Ge5Si2C9 (Pm, monoclinic), substitutional Li on the Si site (Li_Si) (next to 1 C), doped with 25% lithium; DFT-PBEsol; density of states within about 0.4 eV of the Fermi level: 0.158 states/eV per atom
PdPtSn4 (P4/mmm, tetragonal); r2SCAN-L; density of states within about 0.4 eV of the Fermi level: 0.419 states/eV per atom; energy of mixing from PtSn2 and PdSn2 in the Fm-3m structure: 4.185 meV/atom
(11-20) Ac2S2Te surface (P-3m1, trigonal), film 9.7 angstroms in thickness; HISS; theoretical band gap: 2.99 eV
(010) TiPd surface (P2_1/m, monoclinic), film 13.6 angstroms in thickness; MS-PBEl (remark: doubtful: it includes the strain energy of another functional's geometry); surface energy: 1.90 J/m2
AuIn (P21/m); DFT-PBEsol; volume: 20.5 Å³/atom
(010) AgHgSI surface (P2_12_12_1, orthorhombic), film 3.8 angstroms in thickness; DFT-r2SCAN; surface energy: 0.14 J/m2
Hf8C3N2 (C2/m), B substituting for C (site 2 of 2), 1 in 6; r2SCAN+D3(BJ)+SOC (remark: doubtful: it includes the strain energy of another functional's geometry); substitution energy: 1.01 eV
Mg3Cd2Zn3O8 (Cm), N substituting for O (site 4 of 8), 1 in 16; DFT-r2SCAN; substitution energy: 5.66 eV
(100) Hf2Ni2Zn3 surface (C2/m, monoclinic), film 4.1 angstroms in thickness; DFT-HSE06; theoretical band gap: 0.00 eV
(100) Ni3Sn surface (I4/mmm, tetragonal), film 7.5 angstroms in thickness; PET-OMat-S (machine-learned potential); surface energy: 1.68 J/m2
(11-20) La2AgIn3 surface (P3m1, trigonal), film 9.8 angstroms in thickness; DFT-PBEsol; work function: 3.70 eV
K2TlBr3 (Immm); DFT-PBEsol (remark: doubtful); electron effective mass: 0.65 m_e
GeBi4Te7 (P-3m1, trigonal), substitutional S on the Te site (S_Te) (site 2 of 4), on 1 of 21 sublattice sites; DFT-HSE06 (remark: doubtful: it includes the strain energy of another functional's geometry); substitution energy: 0.06 eV
(11-20) U2PN2 surface (P-3m1, trigonal), film 7.5 angstroms in thickness; DFT (LDA); work function: 3.20 eV
(010) Ti2AgAl3 surface (Cmmm, orthorhombic), film 12.4 angstroms in thickness; PET-OMat-S (machine-learned potential); surface energy: 1.73 J/m2
RbSbTe2 (R-3m, rhombohedral), neutral Te vacancy (V_Te), periodic cell with 28 atoms; DFT-HSE06; theoretical widest gap near the Fermi level: 0.747 eV; theoretical gap between filled and empty levels: 0.747 eV
alpha-vanadium pentoxide, substitutional Mn on the vanadium site (Mn_V), on 1 of 8 sublattice sites; DFT-PBEsol; substitution energy: 3.70 eV
Tl2HSBr, (100) film, about 12 Å thick (on the ordered crystal's own axes), with Cs for the outermost Tl; HSEsol; theoretical smallest direct gap: 2.784 eV
skutterudite iridium triarsenide, substitutional Pb on the As site (Pb_As), on 1 of 24 sublattice sites; PET-OMAD-S (machine-learned potential); substitution energy: 1.60 eV
TiMo2Se6 (P3m1), neutral Se vacancy (site 3 of 6), 36-atom cell, from the pure elements; DFT (LDA) (remark: doubtful: it includes the strain energy of another functional's geometry); formation energy: 3.48 eV
(11-20) YPtP surface (P-6m2, hexagonal), film 12.2 angstroms in thickness; WC (remark: doubtful: it includes the strain energy of another functional's geometry); surface energy: 1.57 J/m2
Mg5Zn3O8 (P2/m, monoclinic), neutral Mg vacancy (V_Mg) (site 2 of 3), 32-site supercell, all Δμ = 0 relative to the elemental phases; vdW-DF2 (remark: doubtful: it includes the strain energy of another functional's geometry); formation energy: 8.15 eV
Fe4IrAl5 (P4/mmm), (110) surface, 6.1 Å film; MACE-MPA-0 (machine-learned potential); surface energy: 1.84 J/m2
LaPt3Al2 (P6/mmm, hexagonal), neutral Al vacancy (V_Al), 36-site supercell, all Δμ = 0 relative to the elemental phases; MACE-MPA-0 (machine-learned potential); formation energy: 1.80 eV